Q: What does optB88-vdW//rev-vdW-DF2 give for NH2 adsorbed on Cl-precovered Mo(110) with 5.3 Cl atoms per nm² (1.12 nm² cell) (remark: the same calculation in rev-vdW-DF2 missed its lab check on clean surfaces)?
A: The formation energy w.r.t. NH3(g) + H2(g) is -0.95 eV and the change in adsorbate binding energy from the clean surface (positive = weakened, negative = strengthened) is 0.32 eV.